Calculated properties

We ran PBE0-D3(BJ)//ωB97X-D3(BJ) on the product complex of the gas-phase silylation Mo((CH3)3CN)2(N(CH3)2)2 + SiH4 → Mo((CH3)3CN)2(N(CH3)2)(SiH3) + HN(CH3)2 (S = 0) (remark: not checked against measurements) and found that its H_rel (298 K, separated reactants as zero) is -13.2 kJ mol⁻¹.

When the reactant complex of the gas-phase reaction Si(CH3)3(N(CH3)2) + Si(OH)(NH2)3 → Si(CH3)3(OSi(NH2)3) + HN(CH3)2 (singlet; second reactant: a molecular model of a silanol on nitride; surface modeled: silicon nitride) is calculated with ωB97M-V//ωB97X-D3(BJ) (remark: not checked against measurements), the H_rel (298 K, separated reactants as zero) is -36.8 kJ mol⁻¹.

When the entrance-channel complex of the gas-phase RhCl3 + H → RhCl2 + HCl abstraction (multiplicity: doublet) is calculated with PBE0-D3(BJ)//ωB97X-D3(BJ) (remark: not checked against measurements; a ground state's spin is unsure), the H_rel (298 K, separated reactants as zero) is -252.5 kJ mol⁻¹.

We ran PBE0-D3(BJ)//ωB97X-D3(BJ) on the product-side complex on the gas-phase ligand-exchange pathway from TaF5 + Si2H6 to TaHF4 + SiH3SiH2F (S = 0) (remark: not checked against measurements) and found that its H_rel (298 K, separated reactants as zero) is 30.1 kJ mol⁻¹.

We ran ωB97M-V//ωB97X-D3(BJ) on the gas-phase adduct of Mo(CO)5 with H2O preceding oxidative addition to form MoH(OH)(CO)5 (S = 0) (remark: not checked against measurements) and found that its H_rel (298 K, separated reactants as zero) is -74.7 kJ mol⁻¹.

When the reactant complex (RC) for the ligand-exchange reaction RhCl(PF3)2 + AlH(CH3)2 → RhH(PF3)2 + Al(CH3)2Cl in the gas phase (S = 0) is calculated with r2SCAN-D4//ωB97X-D3(BJ) (remark: not checked against measurements), the H_rel (298 K, separated reactants as zero) is -163.0 kJ mol⁻¹.

We ran PBE0-D3(BJ)//ωB97X-D3(BJ) on the reactant complex (RC) for the ligand-exchange reaction MoO2I2 + BH3 → MoH(O)2I + BH2I in the gas phase (S = 0) (remark: not checked against measurements) and found that its H_rel (298 K, separated reactants as zero) is -101.8 kJ mol⁻¹.

When the product complex of the gas-phase protolysis Ru(EtCp)2 + N2H4 → Ru(NH2NH)(EtCp) + EtCpH (singlet; EtCpH: 1-ethylcyclopentadiene) is calculated with PW6B95-D3(BJ)//ωB97X-D3(BJ) (remark: not checked against measurements), the H_rel (298 K, separated reactants as zero) is 132.5 kJ mol⁻¹.

We ran r2SCAN-D4//ωB97X-D3(BJ) on an intermediate in the gas-phase formation of MoO2ClI and AlClI2 from MoO2Cl2 and AlI3 via ligand exchange (singlet state, old and new bonds both present) (remark: not checked against measurements) and found that its H_rel (298 K, separated reactants as zero) is -39.7 kJ mol⁻¹.

When the product complex of the gas-phase reaction SiCl3(CH2CH2CH3) + Si(OH)(NH2)3 → Si(NH2)3(OSiCl2(CH2CH2CH3)) + HCl (singlet; second reactant: a molecular model of a silanol on nitride; surface modeled: silicon nitride) is calculated with ωB97M-V//ωB97X-D3(BJ) (remark: not checked against measurements), the H_rel (298 K, separated reactants as zero) is -78.6 kJ mol⁻¹.

When the reactant complex of the gas-phase oxidative addition CoCp(CO) + CH3OH → CoH(CH3O)Cp(CO) (S = 1) is calculated with ωB97M-V//ωB97X-D3(BJ) (remark: not checked against measurements), the H_rel (298 K, separated reactants as zero) is -39.1 kJ mol⁻¹.

When the product complex of the gas-phase abstraction TiCpCl3 + H → TiCpCl2 + HCl (multiplicity: doublet) is calculated with r2SCAN-D4//ωB97X-D3(BJ) (remark: not checked against measurements), the H_rel (298 K, separated reactants as zero) is -82.4 kJ mol⁻¹.